crystal  space group  theory  formation energy [eV/atom]  experiment
SiSe  Cmc21  r²SCAN+D4  -0.34  -
VP2O7  Fdd2  r²SCAN+U  -2.43  -
Ag2InGaTe2Se2  Pc  r2SCAN  -0.44  -
Y2WO6  Pbcn  HSE06  -3.10  Y2WO6 (P2/c): formation enthalpy -2929 kJ/mol
Re2OsIr  Pmm2  r2SCAN  -0.22  -
MgBe5As2Se3  Imm2  r²SCAN+rVV10  -0.64  -
Ga2PSe  P-3m1  r²SCAN+rVV10  -0.56  -
PdPo  P63/mmc  r2SCAN  -0.28  -
ZnSi2Te  I-42d  HSE06+D3  0.40  -
CaLaAgSb2  Cmc21  r2SCAN  -1.00  -
Li4Al3Te6I  R3  r2SCAN  -0.93  -
Mn2PdF6  Cm  r²SCANh  -2.50  -
CsRb2VTe4  Pnma  r²SCAN+rVV10  -0.96  -
Sr4Ti5Si4O22  C2/m  r2SCAN  -3.31  -
Cd2SbAs3  C2  r²SCAN+rVV10  -0.10  -
YO  P4/nmm  r2SCAN  -3.00  -